Computed values

corundum (Al2O3), substitutional Zr impurity at the Al site (Zr_{Al}), charge 0, spin 1/2, about C1 symmetry, nucleus: Al with 6 O at 1.83 to 1.98 Å, 3.64 Å from the atom with the most spin by r2SCAN on HSE06 geometries -> ²⁷Al C_Q -3.04 MHz, Voronoi spin population of the atom 0.004 electrons